{"formula": "TaPd", "sg": "P4/nmm, tetragonal", "xc": "DFT (PBEsol)", "DOS near EF (about ±0.4 eV) [states/eV per atom]": 0.607}
{"formula": "Cu3Ag3In2", "sg": "R-3m, rhombohedral", "case": "m/n superlattice, m = 2, n = 2", "xc": "SG4", "DOS near EF (about ±0.4 eV) [states/eV per atom]": 0.299}